We ran r2SCAN ΔSCF on As$_{\mathrm{Ge}}$-Va$_{\mathrm{O}}$ in tetragonal GeO$_2$ (charge +1, atom: Ge with 5 O at 1.79 to 1.89 Å, 2.1 Å from the defect) (remark: such values missed their lab check) and found that its binding-energy shift of the Ge 2p photoemission peak from its position in the defect-free material is 0.49 eV, its initial-state Ge 2p binding-energy shift with respect to the pristine crystal is 0.71 eV and its final-state relaxation contribution to the Ge 2p BE shift from the perfect-lattice value is -0.22 eV.